DFT results

Ag2SrZn (space group #166), neutral C interstitial, 32-atom cell | DFT (LDA) | N(E) within ~0.4 eV of E_F 0.434 states/eV per atom
Ag8CuIn5 (space group #156) | HISS | N(E) within ~0.4 eV of E_F 0.239 states/eV per atom
AlAuPd2 (space group #123) | hybrid DFT (HSE06) | N(E) within ~0.4 eV of E_F 0.253 states/eV per atom
CaZr2Pd9 (space group P4/mmm), neutral Pd vacancy (site 3 of 4), 24-atom cell | DFT (PBEsol) | N(E) within ~0.4 eV of E_F 0.388 states/eV per atom
Ca2Ir3RuSi4 (space group #115), Sr-for-Ca substitution, 1 in 8 | DFT (r2SCAN) | N(E) within ~0.4 eV of E_F 0.430 states/eV per atom
AlCu2Ni (space group #139) | hybrid DFT (HSE06) | N(E) within ~0.4 eV of E_F 0.313 states/eV per atom | G_Hill 46.49 GPa | polycrystalline Young's modulus (Hill) 126.2 GPa | second-order elastic constant C11 175.4 GPa | second-order elastic constant C12 156.5 GPa | second-order elastic constant C13 119.0 GPa
CoFe3Ta2 (space group #166), neutral Ta-on-Fe antisite defect, 24-atom cell | DFT (PBEsol) | N(E) within ~0.4 eV of E_F 1.242 states/eV per atom | spin polarisation near the Fermi level -1.19 % | total spin magnetic moment of the cell 7.284 μ_B | largest atomic spin magnetic moment 0.938 μ_B
Mn2Fe3Co4Ni3 (space group Cm), neutral Co vacancy (next to 5 Co, 4 Mn and 3 Ni), 36-atom cell | SOGGA (remark: doubtful: the cells may be in different spin or electronic states, so their differences needn't come from the stated change) | N(E) within ~0.4 eV of E_F 1.401 states/eV per atom | spin polarisation near the Fermi level -15.55 % | total spin magnetic moment of the cell 33.18 μ_B | largest atomic spin magnetic moment 2.280 μ_B
Ag4Ba2BiSn3 (space group #115), In-for-Sn substitution (4-fold site), 1 in 12 | DFT (r2SCAN) | N(E) within ~0.4 eV of E_F 0.437 states/eV per atom
Al8CaNi4 (space group #12), neutral Ni monovacancy, 26-atom cell | vdW-DF3-opt2 | N(E) within ~0.4 eV of E_F 0.359 states/eV per atom
ReSe4Te4W3 (space group #44) | MS-B86bl | N(E) within ~0.4 eV of E_F 0.213 states/eV per atom
RuRh3Co2Al6 (space group P4/mmm), neutral Rh vacancy (next to 8 Al, 2 Co and 4 Rh), 48-atom cell | DFT (r2SCAN) | N(E) within ~0.4 eV of E_F 0.319 states/eV per atom | spin polarisation near the Fermi level 16.62 % | total spin magnetic moment of the cell 3.213 μ_B | largest atomic spin magnetic moment 0.648 μ_B